Formula & Method & d(Zr_ads–Si_surf), shortest [Å] & Shortest Zr(adsorbate)–Zr(surface) bond length [Å] & d(C_ads–Si_surf), shortest [Å] & d(N_ads–Zr_surf), shortest [Å] & d(N_ads–Si_surf), shortest [Å] & Longest intra-adsorbate Zr-N bond length [Å] \\
\hline
Zr(CH3NCH2)(N(CH3)2)2Cp adsorbed on Si-terminated ZrSi2(021) (axes c < a < b) & rev-vdW-DF2 & 2.96 & 3.34 & 1.95 & 2.47 & 1.95 & 2.32 \\